First-principles data

Crystal; Space group; System; Theory; Remark; Result
Ba2SrCa; Cmmm; -; HSE06; doubtful; ⟨vF⟩ 2.433 10⁵ m/s
Sc3Al2GaN6; P3m1; -; PET-MAD-S 1.6+D3(BJ) (machine-learned potential); -; volume 12.4 Å^3/atom
ScPdGa; P-6m2; -; HSE12; -; volume 17.5 Å^3/atom
La2Br4ICl; Amm2; +3.6% [010]/[100] shear strain; HSE06; -; theoretical electronic band gap 3.42 eV